Rh<sub>7</sub>B<sub>3</sub> [P6<sub>3</sub>mc, hexagonal], after r2SCAN structural relaxation by r2SCAN+SOC => product of bulk resistivity and electron mean free path for current along a, with constant mean free path 14.7 ×10⁻¹⁶ Ω m², ρ₀λ product along c (constant mean free path approximation) 18.4 ×10⁻¹⁶ Ω m², product of bulk resistivity and electron mean free path ρ<sub>0λ</sub> (constant λ, conductivity averaged over directions) 15.8 ×10⁻¹⁶ Ω m²
AgBiO3 [R-3], r2SCAN structure by DFT-r2SCAN (remark: its Fermi surface is small, so slight doping could change this greatly) => product of bulk resistivity and electron mean free path for current along a, with constant mean free path 201 ×10⁻¹⁶ Ω m², ρ₀λ product along c (constant mean free path approximation) 168 ×10⁻¹⁶ Ω m², product of bulk resistivity and electron mean free path ρ<sub>0λ</sub> (constant λ, conductivity averaged over directions) 189 ×10⁻¹⁶ Ω m²
TlCu<sub>2</sub>Te<sub>2</sub> [I4/mmm, tetragonal], after r2SCAN structural relaxation by DFT-r2SCAN => product of bulk resistivity and electron mean free path for current along a, with constant mean free path 18.5 ×10⁻¹⁶ Ω m², ρ₀λ product along c (constant mean free path approximation) 96.0 ×10⁻¹⁶ Ω m², product of bulk resistivity and electron mean free path ρ<sub>0λ</sub> (constant λ, conductivity averaged over directions) 25.4 ×10⁻¹⁶ Ω m²
B2 NiAl [Pm-3m] by TASK (remark: not checked against measurements) => ρ₀λ product (constant mean free path approximation) 7.34 ×10⁻¹⁶ Ω m²
LuCd<sub>3</sub> [Cmcm, orthorhombic], r2SCAN-relaxed structure, c < a < b by r2SCAN+SOC => product of bulk resistivity and electron mean free path for current along a, with constant mean free path 22.1 ×10⁻¹⁶ Ω m², (ρ₀λ)_b, constant mean free path 16.9 ×10⁻¹⁶ Ω m², ρ₀λ product along c (constant mean free path approximation) 11.3 ×10⁻¹⁶ Ω m², product of bulk resistivity and electron mean free path ρ<sub>0λ</sub> (constant λ, conductivity averaged over directions) 15.6 ×10⁻¹⁶ Ω m²
LaPdO3 [Pnma], r2SCAN structure, axes c < a < b by DFT-r2SCAN => product of bulk resistivity and electron mean free path for current along a, with constant mean free path 13.7 ×10⁻¹⁶ Ω m², (ρ₀λ)_b, constant mean free path 45.5 ×10⁻¹⁶ Ω m², ρ₀λ product along c (constant mean free path approximation) 15.3 ×10⁻¹⁶ Ω m², product of bulk resistivity and electron mean free path ρ<sub>0λ</sub> (constant λ, conductivity averaged over directions) 18.7 ×10⁻¹⁶ Ω m²
ZrNiH<sub>3</sub> [Cmcm, orthorhombic], after r2SCAN structural relaxation, unit cell with a < c < b by r2SCAN+SOC => product of bulk resistivity and electron mean free path for current along a, with constant mean free path 11.9 ×10⁻¹⁶ Ω m², (ρ₀λ)_b, constant mean free path 18.1 ×10⁻¹⁶ Ω m², ρ₀λ product along c (constant mean free path approximation) 14.4 ×10⁻¹⁶ Ω m², product of bulk resistivity and electron mean free path ρ<sub>0λ</sub> (constant λ, conductivity averaged over directions) 14.4 ×10⁻¹⁶ Ω m²
LaRuSi3 [I4mm], r2SCAN structure by DFT-r2SCAN => product of bulk resistivity and electron mean free path for current along a, with constant mean free path 20.7 ×10⁻¹⁶ Ω m², ρ₀λ product along c (constant mean free path approximation) 12.4 ×10⁻¹⁶ Ω m², product of bulk resistivity and electron mean free path ρ<sub>0λ</sub> (constant λ, conductivity averaged over directions) 16.9 ×10⁻¹⁶ Ω m²
Zr<sub>5</sub>Sb<sub>3</sub>S [P6<sub>3</sub>/mcm, hexagonal], after r2SCAN structural relaxation by DFT-PBEsol => product of bulk resistivity and electron mean free path for current along a, with constant mean free path 32.1 ×10⁻¹⁶ Ω m², ρ₀λ product along c (constant mean free path approximation) 15.2 ×10⁻¹⁶ Ω m², product of bulk resistivity and electron mean free path ρ<sub>0λ</sub> (constant λ, conductivity averaged over directions) 23.4 ×10⁻¹⁶ Ω m²
MnP-type PdSi [Pnma, orthorhombic], r²SCAN geometry, b < a < c setting by DFT-r2SCAN => product of bulk resistivity and electron mean free path for current along a, with constant mean free path 10.9 ×10⁻¹⁶ Ω m², (ρ₀λ)_b, constant mean free path 15.2 ×10⁻¹⁶ Ω m², ρ₀λ product along c (constant mean free path approximation) 16.4 ×10⁻¹⁶ Ω m², product of bulk resistivity and electron mean free path ρ<sub>0λ</sub> (constant λ, conductivity averaged over directions) 13.8 ×10⁻¹⁶ Ω m²
SrMgPt [Pnma, orthorhombic], r²SCAN geometry, b < a < c setting by LAK => product of bulk resistivity and electron mean free path for current along a, with constant mean free path 25.4 ×10⁻¹⁶ Ω m², (ρ₀λ)_b, constant mean free path 19.2 ×10⁻¹⁶ Ω m², ρ₀λ product along c (constant mean free path approximation) 25.6 ×10⁻¹⁶ Ω m², product of bulk resistivity and electron mean free path ρ<sub>0λ</sub> (constant λ, conductivity averaged over directions) 23.0 ×10⁻¹⁶ Ω m²
SrZn<sub>11</sub> [I4<sub>1</sub>/amd, tetragonal], after r2SCAN structural relaxation by DFT-HSE06 => product of bulk resistivity and electron mean free path for current along a, with constant mean free path 23.1 ×10⁻¹⁶ Ω m², ρ₀λ product along c (constant mean free path approximation) 27.1 ×10⁻¹⁶ Ω m², product of bulk resistivity and electron mean free path ρ<sub>0λ</sub> (constant λ, conductivity averaged over directions) 24.3 ×10⁻¹⁶ Ω m²